compound; space group; system; theory; remark; result
Si5Sn; P-3m1, no. 164; -; r2SCAN; -; "density 3.254 g/cm³; mean distance to the nearest neighbour 2.400 Å; lattice constant a 3.932 Å; lattice constant c 19.76 Å; mean distance from the Sn site to its 4 nearest neighbours 2.669 Å"
C18Br6; Fdd2; -; SevenNet-l3i5+D3(BJ) (machine-learned potential); -; lowest optical phonon at the zone centre (negative if imaginary) 10.05 cm⁻¹
A15 Nb3Pt; -; (110) biaxial strain, ε = -2%; HSE06; -; "density of states within about 0.2 eV of the Fermi level 0.926 states/eV per atom; energy relative to the unstrained cell 15.63 meV/atom; mean in-plane stress, positive in tension -7.469 GPa"
HI3; P2_1/m, no. 11; under 1.5 GPa pressure; HSE06+D3; -; "longest distance from I to its first shell of neighbours 3.036 Å; change in volume -20.09 %"
AgMnO5P; P-1, no. 2; -; r2SCAN; -; energy of formation -1.83 eV per atom
MgSnO3 (magnesium metastannate); P4mm, no. 99; -; r2SCAN+rVV10; doubtful; hole mass (harmonic mean over directions) 2.465 m_e
FeRh2Ti3; P4/mmm, no. 123; -; PET-OMat-S (machine-learned potential); -; lowest optical phonon at the zone centre (negative if imaginary) 64.15 cm⁻¹
GeLu4O14Si3; R-3m, no. 166; -; MACE-MPA-0 (machine-learned potential); without LO-TO splitting; top optical phonon 783 cm⁻¹
Al2Ba3In4; C2/m, no. 12; under 6 GPa pressure; HISS; -; volume 28.3 Å³ per atom
Al4Co2Ir3Rh; Amm2, no. 38; -; rMS-RPBEl; doubtful: it includes the strain energy of another functional's geometry; energy of formation -0.56 eV per atom
Ag2AuKS2; C2/c, no. 15; -; PBEsol; -; volume 26.0 Å³ per atom
Ga4Mn; Im-3m, no. 229; -; rVV10; not the ground state; net moment 0.12 μB per atom
MoReS6Ti; Cm, no. 8; +2.4% [100] uniaxial strain; rev-vdW-DF2; -; "density of states within about 0.2 eV of the Fermi level 0.211 states/eV per atom; energy relative to the unstrained cell 0.891 meV/atom; uniaxial stress, positive in tension 0.690 GPa"
As4IrRh3Zr4; P-43m, no. 215; -; PET-OMAD-S+D3(BJ) (machine-learned potential); -; "longitudinal speed of sound in a polycrystal 5.547 km/s; transverse speed of sound in a polycrystal 2.692 km/s; elastic Debye temperature 344.1 K"
C7H3BrN4; P2_1, no. 4; under 1.5 GPa pressure; r2SCAN+D3(BJ); -; computed smallest direct gap 3.067 eV
HfMnPd6; P4/mmm, no. 123; -; PET-OMat-S (machine-learned potential); -; bulk modulus 150 GPa
CoCr3; Pm-3n, no. 223; -1.6% [001] uniaxial strain; HSEsol; -; net moment 0.74 μB per atom
HfK2O6Po; Fm-3m, no. 225; -; PBEsol; -; "lowest optical phonon at the zone centre (negative if imaginary) 68.21 cm⁻¹; birefringence (extraordinary less ordinary index) 0.000"
AuNa3Te2; I4_132, no. 214; -; r2SCAN; -; mean electron mass 0.27 electron masses
Ge2O8SiSn; Cmmm, no. 65; -; PBEsol; -; mean electron mass 0.25 electron masses
Sn3Te4; C2/m, no. 12; -; MACE-MPA-0 (machine-learned potential); doubtful; lowest optical phonon at the zone centre (negative if imaginary) 29.66 cm⁻¹
BGa4N4Sb; R3m, no. 160; -; MACE-MPA-0 (machine-learned potential); -; bulk modulus 77 GPa
BaGe3S4; Cmmm, no. 65; -; PBEsol; -; elastic Debye temperature 321.5 K
Ti6NiAs2; P-62m; -; PBEsol+DMFT; -; computed band gap 0.00 eV